Computed values

Within DFT (PBEsol), the (100) surface of Si3C2Ge (Imm2) (9.4 Å film) is found to have a surface energy per unit area of 1.55 J m⁻². Within DFT-LDA, In2GaB2AlAs6 (Cm, no. 8) is found to have an excess enthalpy over a mechanical mixture of Cm In2Ga3AlAs6 and Cm In2B3AlAs6 of -9.464 meV/atom.